Simulation summary

Task: estimate the DFT (PBEsol) result for GaIn2Te3 [No. 164] (remark: doubtful).
Answer: Drude plasma frequency for light polarized along c 5.852 eV